Calculated properties

compound & symmetry & case & functional & B_0 [GPa] \\
\hline
Mo2VTi2 & R-3m & - & GGA-PBEsol & 184 \\
GaFe4V3 & Pmmm & - & GGA-PBEsol & 242 \\
ScAgS2 & P3m1 & - & MACE-MPA-0 (machine-learned potential) & 68 \\
Fe4WTi5 & P4/mmm & under an applied pressure of 4 GPa & MACE-MPA-0 (machine-learned potential) & 205 \\